Simulation summary

GaIn2BN4 (Pm); hybrid DFT (HSE06); theoretical bandgap: 1.44 eV
PbSnCSe (R3m, no. 160); r2SCAN+rVV10; theoretical bandgap: 0.24 eV
YBiH2O4 (Pm, no. 6); DFT (r2SCAN) (remark: doubtful); harmonic average of the effective mass of holes over crystal directions: 1.677 m₀
Zn3Bi2 (Pn-3m, no. 224); DFT (PBE) (remark: doubtful); density of states within about 0.2 eV of the Fermi energy: 0.285 states/eV per atom
La2MnHfO6 (P4/mmm, no. 123), pressurized to 6 GPa; DFT (PBEsol); density of states within about 0.2 eV of the Fermi energy: 0.366 states/eV per atom; spin polarization near the Fermi level: -50.92 %; largest atomic spin magnetic moment: 2.204 μ_B
Ge2HfN4 (Cc); DFT (PBE) (remark: doubtful: it includes the strain energy of another functional's geometry); formation enthalpy: -0.48 eV atom⁻¹
MgIr6Ga6 (P6/mmm, no. 191); MACE-MPA-0 (machine-learned potential); average volume per atom: 16.1 Å^3/atom
NiBNP (P-6m2, no. 187), (0001) biaxial strain, ε∥ = +2.4%, ε⊥ = 0; DFT-LDA; density of states within about 0.2 eV of the Fermi energy: 0.562 states/eV per atom; E_strained − E_unstrained: 28.39 meV per atom; average in-plane stress (tensile positive): 14.10 GPa
CaF2 (Fm-3m), +2% biaxial strain in the (001) plane, other dimensions held; DFT (PBE); mean nearest-neighbour distance: 2.420 Å; shortest bond length from F to its first coordination sphere: 2.420 Å; distance from F to its farthest first-shell neighbor: 2.420 Å
Sc5AlN6 (C2/m); SevenNet-0+D3(BJ) (machine-learned potential); bulk modulus K: 223 GPa
VNbSe4 (Pmma); DFT (r2SCAN); average volume per atom: 37.0 Å^3/atom
HoNi9In2 (P4/mbm); DFT (PBE); average volume per atom: 13.6 Å^3/atom
Mn2Fe2PtNi3 (Amm2, no. 38); DFT (PBEsol); magnetic moment: 1.74 μB per atom
gallium(II) sulfide, 2D slab; HSE06@PBE; theoretical bandgap: 3.36 eV
MgZnGeSb2 (P-6m2); DFT-LDA; formation enthalpy: 0.10 eV atom⁻¹
RuRhAl2 (P4/mmm), -2% uniaxial strain along [110]; TPSS; density of states within about 0.2 eV of the Fermi energy: 0.401 states/eV per atom; average Fermi velocity: 5.606 10⁵ m/s